Calculated properties

crystal  system  functional  remark  result
dissociation of adsorbed CH2N into CH2* and N* on Si-terminated NbSi2(10-12)  -  rev-vdW-DF2  -  C-N distance in the transition state (breaking bond) 1.92 Å; magnitude of the transition state's imaginary frequency (rigid slab) 507 cm-1; net Bader charge on the adsorbate in the transition state -1.99 e; zero-point correction to the forward barrier -0.07 eV
CH3NH(a) → CH3(a) + NH(a) on the (110) face of CsCl-prototype RuSi terminated by both Ru and Si  -  rev-vdW-DF2  -  C-N distance in the transition state (breaking bond) 1.95 Å; magnitude of the transition state's imaginary frequency (rigid slab) 589 cm-1; net Bader charge on the adsorbate in the transition state -0.83 e; zero-point correction to the forward barrier -0.10 eV
decomposition of adsorbed CNH2 to adsorbed NH2 and adsorbed atomic carbon on the Mo(111) surface  -  rev-vdW-DF2  -  C-N distance in the transition state (breaking bond) 2.07 Å; magnitude of the transition state's imaginary frequency (rigid slab) 339 cm-1; net Bader charge on the adsorbate in the transition state -1.30 e; zero-point correction to the forward barrier -0.10 eV
decomposition of chemisorbed or physisorbed CCN to surface-bound C2 and N on Al/Sc-terminated Al3Sc(111)  -  rev-vdW-DF2  the surface itself rearranges  C-N distance in the transition state (breaking bond) 1.90 Å; magnitude of the transition state's imaginary frequency (rigid slab) 456 cm-1; zero-point correction to the forward barrier -0.07 eV
CH3N(C)CHC* → CH3NC* + CHC* on Co(0001)  -  rev-vdW-DF2  -  C-N distance in the transition state (breaking bond) 2.18 Å; magnitude of the transition state's imaginary frequency (rigid slab) 351 cm-1; net Bader charge on the adsorbate in the transition state -1.02 e; zero-point correction to the forward barrier -0.11 eV
decomposition of adsorbed CNH2 to adsorbed NH2 and adsorbed atomic carbon on the Ru(0001) surface  -  rev-vdW-DF2  -  C-N distance in the transition state (breaking bond) 2.13 Å; magnitude of the transition state's imaginary frequency (rigid slab) 367 cm-1; net Bader charge on the adsorbate in the transition state -0.72 e; zero-point correction to the forward barrier -0.11 eV
the reaction CH3N(CH2)CHO* → CH3NCHO* + CH2* on Cu(111)  -  rev-vdW-DF2  -  C-N distance in the transition state (breaking bond) 2.04 Å; magnitude of the transition state's imaginary frequency (rigid slab) 358 cm-1; net Bader charge on the adsorbate in the transition state -0.66 e; zero-point correction to the forward barrier -0.13 eV
decomposition of chemisorbed or physisorbed CH3N to surface-bound CH3 and N on Co/Si-terminated CoSi(100)  -  rev-vdW-DF2  -  C-N distance in the transition state (breaking bond) 2.00 Å; magnitude of the transition state's imaginary frequency (rigid slab) 562 cm-1; net Bader charge on the adsorbate in the transition state -1.61 e; zero-point correction to the forward barrier -0.11 eV
loss of one N atom from adsorbed CH3N to the surface, forming CH3* and N*, on Al-terminated CuAl2(001) (θ phase)  -  rev-vdW-DF2  -  C-N distance in the transition state (breaking bond) 2.12 Å; magnitude of the transition state's imaginary frequency (rigid slab) 523 cm-1; net Bader charge on the adsorbate in the transition state -2.14 e; zero-point correction to the forward barrier -0.12 eV
surface reaction CH3C(C)NCHCHN_ads → CH3CC_ads + NCHCHN_ads at the Al/Ni-terminated (110) surface of NiAl  -  rev-vdW-DF2  -  C-N distance in the transition state (breaking bond) 1.96 Å; magnitude of the transition state's imaginary frequency (rigid slab) 366 cm-1; net Bader charge on the adsorbate in the transition state -3.53 e; zero-point correction to the forward barrier -0.09 eV
elementary step CH3NCH* → CH3N* + CH* over the Si termination of C49-TiSi2(021) indexed with a < c < b  -  rev-vdW-DF2  -  C-N distance in the transition state (breaking bond) 2.02 Å; magnitude of the transition state's imaginary frequency (rigid slab) 346 cm-1; net Bader charge on the adsorbate in the transition state -2.01 e; zero-point correction to the forward barrier -0.09 eV
splitting of CH3NH* into CH3* and NH* on the Mo3Si(110) surface with silicon as the outermost layer  -  rev-vdW-DF2  -  C-N distance in the transition state (breaking bond) 1.97 Å; magnitude of the transition state's imaginary frequency (rigid slab) 565 cm-1; net Bader charge on the adsorbate in the transition state -1.17 e; zero-point correction to the forward barrier -0.20 eV
CH2NCH2(ads) → CH2N(ads) + CH2(ads) on Si-terminated t-WSi2(112)  -  rev-vdW-DF2  the surface itself rearranges  C-N distance in the transition state (breaking bond) 2.29 Å; magnitude of the transition state's imaginary frequency (rigid slab) 312 cm-1; net Bader charge on the adsorbate in the transition state -2.37 e; zero-point correction to the forward barrier -0.10 eV
dissociation of adsorbed HCN into CH* and N* on Si-terminated TaSi2(10-12)  -  rev-vdW-DF2  -  C-N distance in the transition state (breaking bond) 1.96 Å; magnitude of the transition state's imaginary frequency (rigid slab) 473 cm-1; net Bader charge on the adsorbate in the transition state -2.82 e; zero-point correction to the forward barrier -0.07 eV
the reaction CHNH2* → NH2* + CH* on Al/Ir-terminated IrAl(110)  -  rev-vdW-DF2  -  C-N distance in the transition state (breaking bond) 2.38 Å; magnitude of the transition state's imaginary frequency (rigid slab) 169 cm-1; net Bader charge on the adsorbate in the transition state -0.98 e; zero-point correction to the forward barrier -0.14 eV
surface reaction CH3N* → CH3* + N* on the Si-terminated IrSi(011) surface (axes b < a < c)  -  rev-vdW-DF2  -  C-N distance in the transition state (breaking bond) 2.04 Å; magnitude of the transition state's imaginary frequency (rigid slab) 458 cm-1; net Bader charge on the adsorbate in the transition state -1.11 e; zero-point correction to the forward barrier -0.10 eV
CH2NH* → CH2* + NH* on Pt(111)  -  rev-vdW-DF2  -  C-N distance in the transition state (breaking bond) 2.18 Å; magnitude of the transition state's imaginary frequency (rigid slab) 537 cm-1; net Bader charge on the adsorbate in the transition state -0.34 e; zero-point correction to the forward barrier -0.13 eV
reaction CNH2* → NH2* + C* on the Si-terminated tetragonal MoSi2(112) surface  -  rev-vdW-DF2  -  C-N distance in the transition state (breaking bond) 1.98 Å; magnitude of the transition state's imaginary frequency (rigid slab) 399 cm-1; net Bader charge on the adsorbate in the transition state -2.05 e; zero-point correction to the forward barrier -0.05 eV
elementary step CNH2* → NH2* + C* on RuAl(100) with Al termination  -  rev-vdW-DF2  -  C-N distance in the transition state (breaking bond) 2.21 Å; magnitude of the transition state's imaginary frequency (rigid slab) 233 cm-1; net Bader charge on the adsorbate in the transition state -2.22 e; zero-point correction to the forward barrier -0.09 eV
CHNH2* → NH2* + CH* on Ir(111) precovered with 9.7 F atoms/nm²  lateral cell area: 1.03 nm²  rev-vdW-DF2  -  C-N distance in the transition state (breaking bond) 2.27 Å; magnitude of the transition state's imaginary frequency (rigid slab) 433 cm-1; net Bader charge on the adsorbate in the transition state -0.10 e; zero-point correction to the forward barrier -0.13 eV
decomposition of surface-bound CH3C(CH2)(CH3)N to surface-bound CH3C(CH2)CH3 and nitrogen adatom on W(110)  -  rev-vdW-DF2  -  C-N distance in the transition state (breaking bond) 1.98 Å; magnitude of the transition state's imaginary frequency (rigid slab) 385 cm-1; net Bader charge on the adsorbate in the transition state -1.40 e; zero-point correction to the forward barrier -0.09 eV